A neutral Se vacancy (next to 4 Zn) in HgZn3S3Se [R3m] (48-atom cell) was studied in ωB97X, where its theoretical widest gap near the Fermi level equals 6.207 eV and its theoretical gap between filled and empty levels equals 6.207 eV.

KPbF2Br [Cmcm] was studied in GGA-PBEsol (remark: doubtful), where its mean electron effective mass equals 0.90 electron masses.

A nanosheet of NiSeS [R-3m] (1 layer thick) was studied in r2SCAN+rVV10, where its density of states within about 0.2 eV of the Fermi level equals 0.418 states/eV per atom.

The point defect Y(Ca) in Sr2CaAu intermetallic [Cmcm] (1-in-6 replacement) was studied in r²SCAN, where its density of states within about 0.4 eV of the Fermi level equals 0.984 states/eV per atom.

Within PET-OMat-S (machine-learned potential), ZrIrSb (zirconium iridium antimonide) [P-42m] is found to have a shear modulus (Hill average) of 60.98 GPa, a Young's modulus (Hill average) of 159.4 GPa, an elastic constant C11 of 222.8 GPa, an elastic constant C12 of 90.77 GPa, an elastic constant C13 of 96.46 GPa and an elastic constant C33 of 224.3 GPa.

Ca4Mg5Sc [P4/mmm] was studied in GGA-PBEsol, where its formation energy equals -0.06 eV per atom.

V4WIr5 [P4/mmm] was studied in PET-OMat-S (machine-learned potential) (remark: without LO-TO splitting), where its highest zone-center phonon frequency equals 292 cm⁻¹.

The (010) surface plane of Cu2ZnSiO4 [C2/m] (d_slab = 7.0 Å) was studied in GGA-PBEsol, where its surface energy equals 0.87 J/m².

Within GGA-PBEsol, WCo2Ni intermetallic [I-4m2] is found to have a net magnetic moment of 0.25 μB per atom.

Ti2InN (titanium indium nitride) [R-3m] was studied in mBEEF, where its density of states within about 0.4 eV of the Fermi level equals 0.557 states/eV per atom.

Within LDA, Y2Co2In intermetallic [C2/c] (remark: doubtful: it includes the strain energy of another functional's geometry) is found to have a formation energy of -0.27 eV per atom.

Within N12, Co4NiAg3 intermetallic [Cmmm] (remark: doubtful: the cell and its end members may not have kept one structure) is found to have an energy of mixing from Ni5Ag3 and Co5Ag3 in the Cmmm structure of 18.94 meV/atom.